1. an O vacancy in a stack of monoclinic HfO2(001) between Ti3AlC(001) electrodes, 6.7 Å from the electrode's outer plane at interface 2, in the monoclinic HfO2, at a site bonded to 4 Hf, 7.5×10¹³ per cm²: r2SCAN meta-GGA (remark: one site in one model) charge state at the electrode's Fermi level 0.00 e, number of Bader electrons that the electrode gains from the defect 0.02, shortest distance across the vacancy, Hf-Hf 3.39 Å
2. La on Hf's site in a stack of monoclinic HfO2(010) between TiN(001) electrodes with 7.5 more O per nm², 8.5 Å from the electrode's outer plane at interface 1, in the monoclinic HfO2, at a site bonded to 7 O, 9.4×10¹³ per cm²: HSE06 hybrid DFT (remark: one site in one model) charge state at the electrode's Fermi level -1 e, number of Bader electrons that the electrode gains from the defect -0.37, length of the La atom's shortest bond, to O 2.230 Å, Bader charge of the La atom 2.18 e
3. Si-for-Al substitution in the Mo(110)/a-Al₂O₃/Mo(110) stack (excess O: 6.2 nm⁻²), in the a-Al₂O₃ dielectric, 9.3 Å from the terminating plane of the electrode at interface 2, first shell of 4 O, density per area 8.9×10¹³ cm⁻²: LAK (remark: one site in one model) charge state at the electrode's Fermi level 1 e, number of Bader electrons that the electrode gains from the defect 0.47, Bader charge of the Si atom 3.35 e
4. V_O in a monoclinic-HfO₂(010) stack between Mo(110) electrodes, N = 9.4×10¹³ cm⁻², m-HfO₂ site coordinated to 4 Hf, 6.7 Å from the electrode's outermost plane at interface 1: r2SCAN meta-GGA (remark: one site in one model) charge state at the electrode's Fermi level 0.00 e, number of Bader electrons that the electrode gains from the defect 0.01, shortest distance across the vacancy, Hf-Hf 3.37 Å